Calculated properties

At the r2SCAN meta-GGA level, the (210) surface of ScSi (Pnma) (remark: on (210), next to Sc and Si) shows an energy of H2's fragments side by side in r2SCAN of -0.30 eV.

According to r2SCAN meta-GGA, the (110) surface plane of ordered In0.125Ga0.875Sb (F-43m) (remark: on the GaSb side of (110), next to Ga and Sb) has an energy of H2's fragments side by side in r2SCAN of 0.51 eV.